DFT results

Crystal  Case  Functional  Remark  Result
shorted SrRuO$_3$(001)/PbTiO$_3$(001)/SrRuO$_3$(001) MFM stack (tetragonal P4mm ferroelectric, SrO electrode termination)  TiO$_2$-terminated, 17 cation planes, SrRuO$_3$ cubic perovskite electrodes strained to the film, abrupt single domain, full Nb substitution in the top terminal plane, P toward the bottom interface, planes numbered from the top  r2SCAN+rVV10  not checked against measurements  mean cation Bader charge in cation plane 13 2.28 e; mean cation Bader charge in cation plane 14 1.43 e; mean cation Bader charge in cation plane 15 2.28 e; mean cation Bader charge in cation plane 16 1.42 e; mean cation Bader charge in cation plane 17 2.26 e
tetragonal BaTiO$_3$(001) thin film (space group P4mm) with iron (001) top and bottom electrodes shorted together  16 cation planes thick, ending in TiO2 below and BaO above, bcc Fe strained to fit the film, abrupt single-domain model, polarized away from the top interface, planes counted from the interface that the polarization points away from  r2SCAN+rVV10  not checked against measurements  mean cation Bader charge in cation plane 13 1.56 e; mean cation Bader charge in cation plane 14 2.28 e; mean cation Bader charge in cation plane 15 1.57 e; mean cation Bader charge in cation plane 16 1.94 e